Crystal & Symmetry & Functional & Shear modulus [GPa] & Young's modulus [GPa] & experimental value \\
\hline
rhombohedral C2 Re1 Sc1 & R3m, rhombohedral & r2SCAN & 193 & 471 & - \\
orthorhombic Ge4 Hf3 Sc2 & Pnma, orthorhombic & r2SCAN & 63 & 159 & - \\
trigonal F6 Si1 Tl2 & P-3m1, trigonal & r2SCAN & 9 & 25 & - \\
cubic Ag3 Na1 O4 & Pm-3n, cubic & r2SCAN & 26 & 73 & - \\
trigonal O6 Pb1 Si1 Te1 & P312, trigonal & r2SCAN & 60 & 155 & - \\
triclinic Al17 N3 O21 & P1, triclinic & r2SCAN & 133 & 332 & - \\
tetragonal Ni2 Pd5 & I4/mmm, tetragonal & r2SCAN & 64 & 173 & - \\
HfGe & Cmcm & r2SCAN & 66 & 171 & - \\
hexagonal B1 N1 & P6₃mc, hexagonal & r2SCAN+D4 & 409 & 914 & B1 N1 (cubic, F-43m): shear modulus = 409 GPa; B1 N1 (hexagonal, P63/mmc): Young's modulus = 33.9 GPa (ceramic, 297 K, hot-pressed, 97% B1 N1, perpendicular to molding pressure) \\
orthorhombic Al1 B1 Ca1 O4 & Pnma, orthorhombic & r2SCAN & 80 & 203 & - \\
trigonal Al3 As1 La6 Mg1 Se13 & P3, trigonal & r2SCAN & 26 & 67 & - \\
Mg27Te16Se7S4 & R3m & r2SCAN+rVV10 & 15 & 41 & - \\
tetragonal Al2 In1 Sb3 & P-4m2, tetragonal & r2SCAN+rVV10 & 28 & 72 & - \\
hexagonal perovskite Ba₅Ta₄O₁₅ & - & r2SCAN & 67 & 172 & - \\
cubic Ni3 O6 Te1 & Ia-3, cubic & r2SCAN+U & 81 & 209 & - \\
orthorhombic B1 Pd6 & Fddd, orthorhombic & r2SCAN & 44 & 121 & - \\
Ti5Ag4 & P4/nmm & r2SCAN & 46 & 121 & - \\
monoclinic Au7 Cu11 Si2 & C2, monoclinic & r2SCAN & 32 & 89 & - \\
Sr2ZnWO6 & P21/c & r2SCAN+rVV10 & 61 & 162 & - \\
KBeAs & P63/mmc & r2SCAN+rVV10 & 35 & 83 & - \\
trigonal Ga5 Ni6 Zn1 & P-3m1, trigonal & r2SCAN & 49 & 135 & - \\
tetragonal N3 Nb1 Ti2 & P4/nmm, tetragonal & r2SCAN & 167 & 425 & - \\
tetragonal Cu4 Na1 O5 & I4/m, tetragonal & PBEsol & 45 & 122 & - \\
NiCu6Zn8 & Pm-3m & r2SCAN & 35 & 96 & - \\
cubic O7 Pb2 Y2 & Fd-3m, cubic & r2SCAN & 79 & 202 & - \\
monoclinic Gd2 O7 Si2 & C2/m, monoclinic & r2SCAN & 55 & 146 & - \\
hexagonal Co1 Sn8 & P-62m, hexagonal & r2SCAN+rVV10 & 9 & 25 & - \\
triclinic Au1 Rh2 Te4 & P-1, triclinic & r2SCAN+rVV10 & 32 & 87 & - \\
triclinic As4 S30 & P1, triclinic & r2SCAN+D4 & 2 & 6 & - \\
Mg6SbAsN2 & Fm-3m & r2SCAN+rVV10 & 75 & 178 & - \\
cubic Ca1 Cs6 Ge8 & Pa-3, cubic & r2SCAN & 4 & 12 & - \\
rhombohedral Bi2 S3 Sb2 & R-3m, rhombohedral & r2SCAN+rVV10 & 20 & 51 & - \\